r2SCAN on r2SCAN+rVV10 geometries run on a free-standing (-111) film of 6 cation layers cut from monoclinic (P21/c) HfO2, bare, doped with 1 Zr for Hf per 44 Å² cell, dopants in the outermost cation layer (remark: the same calculation in r2SCAN+rVV10 missed its lab check) finished: segregation energy from the film's middle (negative if favorable) = -0.151 eV per Zr